DFT results

Crystal & Space group & Theory & Remark & Energy of mixing from BeTe and BeS in the R-3m structure [meV/atom] \\
\hline
ordered BeTe0.75S0.25 & Pm & LDA & doubtful: it includes the strain energy of another functional's geometry & 40.42 \\